Simulation summary

Task: estimate the HSE06 with spin-orbit coupling result for defect chalcopyrite cadmium indium telluride.
Answer: uniaxial spin fraction at the CB edge (HSE06) 50 %, HSE06 overall share of conduction-band-edge spins along a single axis 50 %, valley splitting at the valence band maximum (HSE06) 0.000 meV and direct–fundamental bandgap difference ΔE_g in HSE06 with SOC 0.00 eV